Simulation summary

[rev-vdW-DF2] Ru(PF2)(PF3) on the (0001) surface of ruthenium: minimum Ru-Ru bond length between adsorbate and surface = 2.40 Å, shortest P–Ru bond length between adsorbate and surface = 2.17 Å, r_max(F–P), adsorbate-internal bonds = 1.68 Å, internal Ru-F bond length of the adsorbate = 2.32 Å, internal Ru-P bond length of the adsorbate = 2.21 Å